Computed values

At the r²SCAN+rVV10 on rescaled r²SCAN geometries level, interstitial Cl in TiSi2 (Cmcm) (under 1 bar each of HCl and H2, if no compound forms) (remark: not checked against measurements) shows a log10 of the solubility in Cl atoms per host atom (100 °C) of -98.3, a log10 of the solubility in Cl atoms per host atom (400 °C) of -57.0 and a log10 of the solubility in Cl atoms per host atom (800 °C) of -37.8.

At the HSE06 level, H interstitial near the amorphous La2O3/amorphous HfO2 interface (0.1 Å inside a-La2O3 from interface 1, coordinated by 1 O (q = +1) or by 1 Hf and 2 La (q = -1)) (remark: one site in one model; the H stays a proton, with its electrons on the stack's own atoms) shows a net spin moment (charge state 0) of 1 μB, a length of the H atom's shortest bond, to O (charge state 0) of 0.966 Å, an intrinsic atomic orbital (IAO) charge of the H atom (charge state 0) of 0.37 e and a largest Hirshfeld spin of one atom, on Hf (charge state 0) of 0.31 μB.

According to ωB97M-V//ωB97X-D3(BJ), the gas-phase dissociative ionization e⁻ + Pd(OH)(dmap) → Pd(OH)⁺ + dmap + 2 e⁻ (dmap: 1-dimethylamino-2-propoxo) (remark: not checked against measurements; the double hybrid and the other functionals disagree) has a thermochemical threshold energy at 0 K of 11.92 eV.

According to r2SCAN, the vacancy–Hf complex (V_Y–Hf_Y) in cubic yttrium sesquioxide (charge -2, on the Y site with 6 O at 2.28 Å and the Y site with 6 O at 2.25 to 2.33 Å, atom: O with 3 Y at 2.13 to 2.24 Å, 2.6 Å from the defect) has a Bader charge of O (ground state) of -1.42 e and a change in the Bader charge of O (from the perfect crystal) of 0.05 e.

At the ωB97X-D3(BJ) level, the silylation channel of the gas-phase SiH3N(CH3)2 + Si2Cl6 reaction leading to CH3N(CH3)SiH2SiCl3 + SiHCl3 shows an activation entropy at 298 K and 1 bar (from separated reactants, singlet path) of -188.5 J/(mol K) and a zero-point contribution to the activation enthalpy (from separated reactants, singlet path) of 6.5 kJ/mol.

According to harmonic transition-state theory on optB88-vdW//rev-vdW-DF2, the reaction SiH3N(CH3)2* → SiH2N(CH3)2* + H* on Co/Si-terminated CoSi(100) precovered with 3.4 CH2CHCH2 per nm² (1.17 nm² cell) (remark: the same calculation in rev-vdW-DF2 missed its lab check on clean surfaces' barriers; the barrier may be too high, as the path starts above the reactants' lowest state; the layer rearranges into a higher form than its reference, and a lower one may exist; may be too fast, as any rise to the separated fragments isn't counted) has a log10 of the reaction probability per collision from the gas (300 °C, if the layer doesn't block it) of -2.8.

At the r2SCAN level, one F atom captured by the Si monovacancy in CoSi2 (cobalt disilicide) (Fm-3m) (F coordination: 1 Si + 2 Co) shows a shortest F-Si distance of 1.76 Å, a shortest F-Co distance of 2.02 Å and a distance of F from the nearest ideal Si site (a vacated one) of 1.04 Å.

According to binary-encounter-Bethe (BEB) theory on G0W0 levels//ωB97X-D3(BJ), gaseous InH2(OMe) (name: dihydrido(methoxo)indium) (remark: not checked against measurements) has an electron-impact ionization rate coefficient (Maxwellian electrons, kT = 2 eV) of 2.6e-16 m³/s, an electron-impact ionization rate coefficient (Maxwellian electrons, kT = 3 eV) of 2.1e-15 m³/s, an electron-impact ionization rate coefficient (Maxwellian electrons, kT = 5 eV) of 1.3e-14 m³/s and an electron-impact ionization rate coefficient (Maxwellian electrons, kT = 10 eV) of 6.9e-14 m³/s.

According to optB88-vdW//rev-vdW-DF2, the reaction HCHO* → HCO* + H* on Mo(110) precovered with 6.2 I per nm² (1.12 nm² cell) (remark: the same calculation in rev-vdW-DF2 missed its lab check on clean surfaces' barriers) has an activation barrier from the adsorbed reactant of 0.46 eV, a reverse activation barrier from the separately adsorbed products of 0.95 eV and an energy of the transition state less that on the clean surface, both relative to the gas of 0.95 eV.

According to HSE06, a Pd interstitial defect (Pd_i) in 2H-molybdenum(IV) selenide (remark: this charge state isn't settled) has a distance from the Pd atom to its nearest neighbour, Se (charge +1) of 2.33 Å.

According to HSE06-D3(BJ)//r²SCAN+rVV10, the etch step *Ga + *OH + HF(g) + NH3(g) → *Ga-F + H2O(g) + NH3(g) (HF turning OH into H2O, with NH3 as the proton's relay) on GaN(0001), with OH on three in four of the top Ga atoms and H2O on the rest (1.05 nm² cell) (remark: not checked against measurements; a barrierless path may exist; a higher saddle may lie on the way; the polar slab has an unscreened field; the saddle covers only a later part of the step; the saddle covers only part of the step; the saddle may be that of another motion; the surface is metastable, as it has a lower form) has a reverse barrier (from an intermediate) of 0.44 eV.

According to G0W0@ωB97X-D3(BJ)//ωB97X-D3(BJ), gaseous Zr(NMe2)2(OH) (name: bis(dimethylamido)(hydroxo)zirconium) (remark: not checked against measurements) has a binding energy of occupied level 19 (counted from the highest, with levels of like energy grouped) of 26.9 eV, a binding energy of occupied level 20 (counted from the highest, with levels of like energy grouped) of 29.2 eV, a binding energy of occupied level 21 (counted from the highest, with levels of like energy grouped) of 34.9 eV and a binding energy of occupied level 22 (counted from the highest, with levels of like energy grouped) of 36.0 eV.